LDA run on wurtzite AlN with Gd on 8.33% of the cation sites, (0001) film at -1% biaxial strain, one quasi-random Al44Gd4N48 cell (remark: not checked against measurements) finished: ε⊥(0) relative to c at fixed strain = 8.78, c-axis static dielectric constant, strain-clamped = 10.47
r2SCAN+rVV10 run on In-substituted wurtzite AlN (16.7% cation-site substitution), (0001) film at -1% biaxial strain, one quasi-random Al40In8N48 cell (remark: not checked against measurements) finished: ε⊥(0) relative to c at fixed strain = 8.23, c-axis static dielectric constant, strain-clamped = 9.59
r2SCAN+rVV10 run on wurtzite Al₀.₆₇Sc₀.₃₃N with Ti on 4.17% of the cation sites and C on 4.17% of the anion sites, stress-free, one quasi-random Al30Sc16Ti2C2N46 cell finished: ε⊥(0) relative to c at fixed strain = 9.94, c-axis static dielectric constant, strain-clamped = 14.09
LDA run on wurtzite GaN with Be on 8.33% of the cation sites and Si on 8.33% of the cation sites, stress-free, one quasi-random Ga40Be4Si4N48 cell (remark: not checked against measurements) finished: ε⊥(0) relative to c at fixed strain = 9.84, c-axis static dielectric constant, strain-clamped = 11.06
LDA run on Y-substituted wurtzite GaN (16.7% cation-site substitution), (0001) film at -2% biaxial strain, one quasi-random Ga40Y8N48 cell (remark: not checked against measurements) finished: ε⊥(0) relative to c at fixed strain = 10.55, c-axis static dielectric constant, strain-clamped = 12.13
r2SCAN run on wurtzite AlN doped with Sc (50% of all cation sites), with the dopants restricted to alternating c-planes, stress-free, Al24Sc24N48 cell finished: ε⊥(0) relative to c at fixed strain = 10.60, c-axis static dielectric constant, strain-clamped = 12.14
r2SCAN+rVV10 run on wurtzite-structure AlN containing 8.33 at.% zinc and 8.33 at.% hafnium relative to total cations, (0001) film at -2% biaxial strain, one quasi-random Al40Zn4Hf4N48 cell (remark: not checked against measurements) finished: ε⊥(0) relative to c at fixed strain = 8.30, c-axis static dielectric constant, strain-clamped = 10.76
PBEsol run on wurtzite AlN with Ca on 8.33% of the cation sites and Zr on 8.33% of the cation sites, stress-free, one quasi-random Al40Ca4Zr4N48 cell finished: ε⊥(0) relative to c at fixed strain = 9.57, c-axis static dielectric constant, strain-clamped = 12.11
r2SCAN+rVV10 run on Sc-substituted wurtzite GaN (16.7% cation-site substitution), (0001) film at +2% biaxial strain, one quasi-random Ga40Sc8N48 cell (remark: not checked against measurements) finished: ε⊥(0) relative to c at fixed strain = 10.67, c-axis static dielectric constant, strain-clamped = 12.49
r2SCAN+rVV10 run on B-substituted wurtzite GaN (6.25% cation-site substitution), stress-free, one quasi-random Ga45B3N48 cell (remark: not checked against measurements) finished: ε⊥(0) relative to c at fixed strain = 9.71, c-axis static dielectric constant, strain-clamped = 10.73
r2SCAN run on wurtzite-structure AlN containing 8.33 at.% zinc and 8.33 at.% silicon relative to total cations, (0001) film at -2% biaxial strain, one quasi-random Al40Zn4Si4N48 cell (remark: not checked against measurements) finished: ε⊥(0) relative to c at fixed strain = 7.83, c-axis static dielectric constant, strain-clamped = 9.25
PBEsol run on wurtzite Al0.75Sc0.25N with La on 8.33% of the cation sites, (0001) film at -3% biaxial strain, one quasi-random Al32Sc12La4N48 cell (remark: not checked against measurements) finished: ε⊥(0) relative to c at fixed strain = 11.37, c-axis static dielectric constant, strain-clamped = 14.33